Calculated properties

Q: What does PBEsol ΔSCF on r2SCAN+rVV10 geometries give for a surface Ti atom (bonded to 8 Si, and to Cl of the adsorbate; 0.1 Å above the adsorbate-free surface's top heavy atom; one of 2 alike) beside reacted PCl3 (split into P (on Si and Ti) and 3 × Cl (on Ti)) on pristine (001) facet of C54-type TiSi2 (coverage 0.64 per nm²) (remark: its lab check passed, but had no case like this; the thin slab distorts; the surface is metastable, as it has a lower form; other products may be lower)?
A: The Ti 2p3/2 binding energy shift relative to the substrate peak is 0.81 eV.

Q: What does PBEsol on r2SCAN geometries give for the recoil ejection of F from the surface of GaN(0001) with an F to top-Ga ratio of 3:4 (kick along the outward normal to the F atom, which has 1 F-Ga bond to the surface and is outermost, 1.05 nm² cell at 0 K) (remark: not checked against measurements)?
A: The single-point removal energy of neutral F with no geometry optimization is 5.75 eV.